Simulation summary

compound & system & functional & remark & result \\
\hline
β-Si3N4(0001) with 6.0 NH2 and 6.0 NH per nm² & reaction N-H* + Al(OiPr)3 → N-Al(OiPr)2* + iPrOH (first ligand exchange), 1.50 nm² cell & HSE06-D3(BJ)//r2SCAN+rVV10 & - & calculated energy gap of the unreacted thin slab including surface states 4.14 eV; E$_{HOMO}$ − E$_{vac}$ of the slab before the reaction step -4.87 eV; slab LUMO energy relative to vacuum before the reaction step -0.73 eV; calculated thin-slab E$_g$ at the TS including surface states 4.11 eV; calculated energy gap of the reacted thin slab including surface states once any gaseous product has left 4.01 eV; energy of the slab's highest occupied state with respect to vacuum after reaction and desorption of any gaseous byproduct -4.83 eV \\
amorphous In-Ga-Zn-O (In:Ga:Zn = 2:1:2) & O atom (bonded to 2 In and 2 Zn at 1.95 to 2.21 Å), defect-free, quenched sample 6 & r2SCAN with semicore states & such values missed their lab check; a learned potential made the glass & ¹⁷O C_Q 1.38 MHz \\
α-cristobalite SiO$_2$(101) slab with single (Q3) silanols at a coverage of 4.9 nm⁻² & surface O atom (bonded to H and Si, and to Zn of the adsorbate; 0.1 Å above the adsorbate-free surface's top heavy atom) beside the adsorbed product of the step O-ZnCl* + H → O-Zn* + HCl (earlier: ZnCl2 binds at O-H and loses Cl as HCl), coverage 0.61 per nm² & HSE06 ΔSCF on r2SCAN+rVV10 geometries & its lab check passed, but had no case like this; the product may have lower forms & BE(O 1s) relative to E$_{vac}$ of the surface prior to adsorption (single-line experimental calibration) 539.48 eV; O 1s chemical shift referenced to the substrate's own O 1s line 1.53 eV \\
bare GaN(10$\bar{1}$0) surface & reacted AlMe3 (split into CH3Al (on Ga and N) and 2 × CH3 (on Ga)), coverage 1.01 per nm² & r2SCAN on r2SCAN+rVV10 geometries & other products may be lower & ΔE$_{vac}$ relative to the adsorbate-free surface -0.28 eV \\